DFT results

r2SCAN+rVV10 with HSE06 band edges predicts that the tetragonal BaSrTi₂O₆(110) [perovskite (100)]/tetragonal K₂MgH₄(001) heterojunction has a barrier height for holes going from BaSrTi₂O₆ to K₂MgH₄ of -0.93 eV and a barrier height for electrons going from K₂MgH₄ to BaSrTi₂O₆ of -2.23 eV. r2SCAN+rVV10 predicts that Cmcm LaRh(010) on Cmcm BaCu4S3(010) has a minimum distance across the interface d_min of 2.67 Å and an interfacial dipole of 0.48 eV. r2SCAN+rVV10 with HSE06 band edges gives tetragonal CoSn₂(101)/rhombohedral ZnPtF₆(01-12) (remark: this method failed a lab check: a barrier's change between two metals on one substrate) a Schottky barrier Φn of 0.68 eV and a Schottky barrier Φp of 3.58 eV. DFT-r2SCAN gives substitutional Pt on the Co site at the CoSi₂(001)/Si₀.₅Ge₀.₅(001) interface (0.81×10¹⁴ cm⁻²) (remark: the contact is strongly strained; an idealized interface; this method failed its lab check) an E(solute at interface) − E(solute in bulk CoSi₂) of 0.25 eV. r2SCAN+rVV10 predicts that an orthorhombic PtSi(101)/cubic BP(110) junction (remark: this method failed a lab check: work of separation) has a W_sep of 1.93 J m-2. HSE06 with r2SCAN's spin-orbit shift predicts that the 2D heterostructure WTeS/MoSSe has a calculated bandgap of MoSSe of 1.938 eV and a calculated bandgap of WTeS of 1.649 eV. DFT-r2SCAN predicts that Ni3W on amorphous Al2O3 (remark: a learned potential made the glass) has a work function of the metal surface exposed by separating the interface of 4.442 eV and a work of separation with slabs frozen at the interface geometry of 1.538 J m-2. DFT-r2SCAN predicts that ScGa₂ on a c-BN(110) substrate has an energy per unit interface area of 2.50 J m-2.